DFT results

Calculations on a neutral Mo-site vacancy (site 1 of 6) in Mo14NbTi in Cmmm, no. 65 (relative to the pure elements, supercell of 32 atoms) with PET-OMAD-S (machine-learned potential) yield a defect formation energy of 3.38 eV. Calculations on a neutral Ga-site vacancy (site 2 of 3) in Ga8RhSc2 in Cmmm, no. 65 (relative to the pure elements, supercell of 33 atoms) with PBEsol yield a defect formation energy of 1.23 eV.